DFT results

## bare (110) surface of rutile SnO<sub>2</sub>, etch step CH2F2(g) → CH2F (on 1 O and 1 Sn) + F (on 1 Sn) (CH2F2 breaking its C-F bond), computational cell spanning 1.29 nm² in the surface plane
r²SCAN+rVV10 results
remark: sensitive to the slab's thickness
fluorine–carbon separation in the transition state for the bond that breaks: 1.99 Å
lower bound on the wavenumber of the unstable (imaginary) mode at the TS: 281 cm-1